First-principles data

[MGGAC] tetragonal Nb2VAu (space group #123), (1 1 0)-oriented surface, film 9.1 angstroms in thickness: density of states within about 0.2 eV of the Fermi level = 0.947 states/eV per atom
[r2SCAN] tetragonal BaLaTi2O5 (space group #123), neutral point defect La_i, supercell of 36 atoms: largest shift of a host atom = 1.248 Å
[r2SCAN] La2CrFeB8 (space group Amm2): density = 6.042 g/cm³, mean distance to the nearest neighbour = 1.998 Å, lattice constant a = 3.565 Å, lattice constant b = 9.580 Å, lattice constant c = 7.598 Å, mean distance from Cr to its 11 nearest neighbours = 2.350 Å
[HISS] monoclinic Ga2Al3O8 (space group #12), (1 0 0)-oriented surface, film 9.0 angstroms in thickness: work function = 8.26 eV
[LDA] tetragonal IrRh3 (space group #139), (1 0 0)-oriented surface, film 3.8 angstroms in thickness: work function = 5.49 eV
[r²SCAN0] tetragonal ordered Sn0.5Ge2Si0.5N4 (space group #82), point defect In_Ge, 1/8 substitution (remark: doubtful): theoretical widest gap near the Fermi level = 2.616 eV
[SevenNet-l3i5 (machine-learned potential)] monoclinic Hg3Zn4Te7 (space group #8): bulk modulus = 39 GPa
[PBEsol] cubic Ba2FeBiO6 (space group #225) (remark: not the ground state): lowest optical phonon at the zone centre (negative if imaginary) = 56.85 cm⁻¹
[PET-OMat-S (machine-learned potential)] rhombohedral Y4Ag2ZnAl (space group #166): volume = 23.9 Å³/atom
[r2SCAN] WCo2Pt (space group Cmcm): volume = 12.6 Å³/atom
[r²SCAN+SOC] Ca3Ir2Zn3 (space group Cmcm), (001) surface, 14.8 Å film (remark: doubtful: it includes the strain energy of another functional's geometry): surface energy = 0.88 J/m2
[HSE06] tetragonal Ni8Sb (space group #139), (1 0 1)-oriented surface, film 12.9 angstroms in thickness: magnetic moment = 0.66 μB/atom